Computed values

## Ni3AgIn5 [I-4m2], at the lattice parameters of Au3AgIn5
PBEsol results
reflectance at 589 nm: 67.43 %
refractive index at 589 nm: 2.493
extinction coefficient at 589 nm: 4.291
refractive index at 193 nm: 0.661
extinction coefficient at 193 nm: 1.575

## KNp2S6 [Immm]
r2SCAN-L results
net moment: 0.78 μB/atom